Li2Cu2O3 (Pnnm) was studied in DFT (r2SCAN), where its E_form equals -1.28 eV atom⁻¹. Within r²SCAN+rVV10, tetragonal Tb-Sn-Bi compound TbSn3Bi5 (No. 123) is found to have an E_form of -0.09 eV atom⁻¹. cubic Fe-Au compound Fe3Au (No. 223) was studied in DFT (r2SCAN), where its E_form equals 0.09 eV atom⁻¹. Within DFT (r2SCAN), La2PtGe2 (C2/m) is found to have an E_form of -1.10 eV atom⁻¹. triclinic Ge2 Se5 Si3 (No. 2) was studied in DFT (r2SCAN), where its E_form equals -0.35 eV atom⁻¹. triclinic rhodium vanadium oxide RhV2O5 (No. 1) was studied in r²SCAN+U, where its E_form equals -1.99 eV atom⁻¹. Within DFT (r2SCAN), hexagonal titanium chromium gallium carbide TiCr2GaC2 (No. 194) (no spin) is found to have an E_form of -0.33 eV atom⁻¹. orthorhombic In1 N3 Si1 Sn1 (No. 29) was studied in r²SCAN+rVV10, where its E_form equals -0.48 eV atom⁻¹. Within r²SCAN+rVV10, triclinic Al1 As1 In2 P2 (No. 1) is found to have an E_form of -0.46 eV atom⁻¹. orthorhombic La-Ru-Pb compound La3RuPb (No. 63) was studied in DFT (r2SCAN), where its E_form equals -0.51 eV atom⁻¹. trigonal Ho1 Mg1 P1 S1 (No. 156) (no spin) was studied in r²SCAN+rVV10, where its E_form equals -1.69 eV atom⁻¹. Within r²SCAN+rVV10, Ru2O5 (C2/c) is found to have an E_form of -1.07 eV atom⁻¹. Within DFT (r2SCAN), monoclinic gallium hafnium nitride GaHfN2 (No. 12) is found to have an E_form of -1.25 eV atom⁻¹. Within DFT (r2SCAN), orthorhombic aluminum titanium tantalum oxide AlTiTaO6 (No. 30) is found to have an E_form of -3.23 eV atom⁻¹. Experiment gives CaSeO4 (phase not stated) a formation enthalpy of -265.25 kcal/mol (298 K). Within DFT (r2SCAN), tetragonal calcium selenate (No. 88) is found to have an E_form of -1.81 eV atom⁻¹. Within DFT (r2SCAN), monoclinic cadmium aluminum antimonide CdAl3Sb5 (No. 4) is found to have an E_form of -0.20 eV atom⁻¹. Within DFT (r2SCAN), tetragonal magnesium manganese nitride MgMnN2 (No. 122) is found to have an E_form of -0.60 eV atom⁻¹. Within r²SCAN+rVV10, monoclinic titanium tin tungsten oxide TiSnWO7 (No. 14) is found to have an E_form of -2.48 eV atom⁻¹. orthorhombic As1 Ga1 O1 Zn1 (No. 29) (no spin) was studied in r²SCAN+rVV10, where its E_form equals -0.94 eV atom⁻¹. Within r²SCAN+U, rhombohedral Ba3 Ni2 O9 Se1 (No. 160) is found to have an E_form of -1.93 eV atom⁻¹. Within DFT (r2SCAN), orthorhombic calcium copper selenide Ca2CuSe3 (No. 62) is found to have an E_form of -1.49 eV atom⁻¹. Within DFT (r2SCAN), orthorhombic yttrium oxide Y3O4 (No. 62) is found to have an E_form of -3.58 eV atom⁻¹. tetragonal Tc-Mn-Os compound TcMn2Os (No. 123) was studied in DFT (r2SCAN), where its E_form equals -0.04 eV atom⁻¹. Within r²SCAN+rVV10, monoclinic scandium tin oxide Sc2SnO5 (No. 15) (no spin) is found to have an E_form of -3.14 eV atom⁻¹.